Computed values

Task: estimate the r2SCAN+U shifted to the HSE06 gap result for SrV2O(PO4)2 [Pnma].
Answer: na(589 nm) 1.83, index of refraction along b at a wavelength of 589 nm 1.81 and nc(589 nm) 1.80

Q: What does r2SCAN+U shifted to the HSE06 gap give for WCrYO6 [P-31c, #163]?
A: The refractive index for 589 nm light polarised normal to the c axis is 2.22 and the nc(589 nm) is 2.12.

Task: estimate the r2SCAN shifted to the HSE06 gap result for SrPtNpO6 [P-31c].
Answer: refractive index for 589 nm light polarised normal to the c axis 2.41 and nc(589 nm) 2.10

Q: What does r2SCAN+U shifted to the HSE06 gap give for ScCo3Sr6O12 [P1, #1]?
A: The real part of the refractive index at 589 nm with the electric field 33° off the b axis is 2.06, the real part of the refractive index at 589 nm with the electric field 41° off the a axis is 2.07 and the real part of the refractive index at 589 nm with the electric field 57° off the a axis is 2.28.

Task: estimate the r2SCAN shifted to the HSE06 gap result for PdU2S4 [Fdd2].
Answer: na(589 nm) 3.08, index of refraction along b at a wavelength of 589 nm 3.50 and nc(589 nm) 3.57

Task: estimate the r2SCAN shifted to the HSE06 gap result for MgGeP2 [I-42d].
Answer: refractive index for 589 nm light polarised normal to the c axis 3.18 and nc(589 nm) 3.28

Q: What does r2SCAN shifted to the HSE06 gap give for Al2SnO7B2 [R32, #155]?
A: The refractive index for 589 nm light polarised normal to the c axis is 1.76 and the nc(589 nm) is 1.70.

Experiment gives Cs2Co(SO4)2·6H2O (P21/c) a refractive index of 1.5085 (at 589 nm, middle principal value, 298 K).
Task: estimate the r2SCAN+U shifted to the HSE06 gap result for Cs2Co(SO4)2·6H2O [P21/c, #14].
Answer: real part of the refractive index at 589 nm with the electric field 29° off the a axis 1.53, index of refraction along b at a wavelength of 589 nm 1.54 and n at 589 nm along the indicatrix axis 12° from the crystallographic c axis 1.54

Task: estimate the r2SCAN+rVV10 shifted to the HSE06 gap result for Cs2ReCl5F [I4mm].
Answer: refractive index for 589 nm light polarised normal to the c axis 1.84 and nc(589 nm) 1.76

Task: estimate the r2SCAN shifted to the HSE06 gap result for Li2AcRhH8 [P-3m1].
Answer: refractive index for 589 nm light polarised normal to the c axis 2.23 and nc(589 nm) 2.29

Experiment gives MgGa2O4 (spinel, Fd-3m) a refractive index of 1.869 (single crystal, at 800 nm, ellipsometry).
Task: estimate the r2SCAN shifted to the HSE06 gap result for MgGa2O4 (magnesium gallate) [R3m, #160].
Answer: refractive index for 589 nm light polarised normal to the c axis 1.85 and nc(589 nm) 1.84

Task: estimate the r2SCAN+U+rVV10 shifted to the HSE06 gap result for Co2NaKBr8 [P1, #1].
Answer: real part of the refractive index at 589 nm with the electric field 60° off the a axis 2.41, n at 589 nm along the indicatrix axis 30° from the crystallographic c axis 2.50 and real part of the refractive index at 589 nm with the electric field 32° off the a axis 2.81

Q: What does r2SCAN shifted to the HSE06 gap give for WCuBa2O6 [I4/mmm, #139]?
A: The refractive index for 589 nm light polarised normal to the c axis is 2.27 and the nc(589 nm) is 2.06.

Task: estimate the r2SCAN shifted to the HSE06 gap result for GaNiLa2Se5 [Cmc21, #36].
Answer: na(589 nm) 3.17, index of refraction along b at a wavelength of 589 nm 3.13 and nc(589 nm) 3.32

Q: What does r2SCAN shifted to the HSE06 gap give for PaCs2F7 [C2/c, #15]?
A: The n at 589 nm along the indicatrix axis 9° from the crystallographic c axis is 1.57, the index of refraction along b at a wavelength of 589 nm is 1.60 and the RI at 589 nm (almost normal to the bc plane) is 1.61.

Q: What does r2SCAN shifted to the HSE06 gap give for RuFeTa2As2 [Pm, #6]?
A: The index of refraction along b at a wavelength of 589 nm is 4.96, the RI at 589 nm (almost normal to the bc plane) is 4.96 and the n at 589 nm along the indicatrix axis 5° from the crystallographic c axis is 4.98.

Q: What does r2SCAN+rVV10 shifted to the HSE06 gap give for C10H20CdN10O10 [P-1, #2]?
A: The real part of the refractive index at 589 nm with the electric field 7° off the a axis is 1.48, the real part of the refractive index at 589 nm with the electric field 23° off the b axis is 1.82 and the n at 589 nm along the indicatrix axis 32° from the crystallographic c axis is 1.86.

Q: What does r2SCAN+rVV10 shifted to the HSE06 gap give for C8H18N2S [P-1, #2]?
A: The real part of the refractive index at 589 nm with the electric field 30° off the a axis is 1.58, the n at 589 nm along the indicatrix axis 39° from the crystallographic c axis is 1.63 and the real part of the refractive index at 589 nm with the electric field 40° off the b axis is 1.88.

Q: What does r2SCAN+rVV10 shifted to the HSE06 gap give for C16H12BrFO2S [P-1]?
A: The real part of the refractive index at 589 nm with the electric field 37° off the a axis is 1.72, the real part of the refractive index at 589 nm with the electric field 39° off the b axis is 1.81 and the n at 589 nm along the indicatrix axis 43° from the crystallographic c axis is 1.99.

Q: What does r2SCAN shifted to the HSE06 gap give for IrMgNaH4 [P21/m, #11]?
A: The n at 589 nm along the indicatrix axis 37° from the crystallographic c axis is 2.18, the real part of the refractive index at 589 nm with the electric field 25° off the a axis is 2.71 and the index of refraction along b at a wavelength of 589 nm is 2.83.

Q: What does r2SCAN shifted to the HSE06 gap give for Li4HoEr3S8 [R-3m]?
A: The refractive index for 589 nm light polarised normal to the c axis is 2.48 and the nc(589 nm) is 2.36.

Q: What does r2SCAN shifted to the HSE06 gap give for Rb2MnFeH6 [P-3m1]?
A: The refractive index for 589 nm light polarised normal to the c axis is 1.78 and the nc(589 nm) is 2.33.

Q: What does r2SCAN shifted to the HSE06 gap give for AlGeO3 [P-31m]?
A: The refractive index for 589 nm light polarised normal to the c axis is 1.79 and the nc(589 nm) is 1.85.

Q: What does r2SCAN+rVV10 shifted to the HSE06 gap give for PuPS4 [P-1]?
A: The n at 589 nm along the indicatrix axis 17° from the crystallographic c axis is 2.23, the real part of the refractive index at 589 nm with the electric field 13° off the b axis is 2.36 and the RI at 589 nm (almost normal to the bc plane) is 2.44.